With r2SCAN, we obtain for an ordered alloy with As on 1 of 8 P sites in InP (F-43m) (neutral In8P7As cell of symmetry F-43m) an average lattice parameter a referred to the host unit cell of 5.931 angstrom.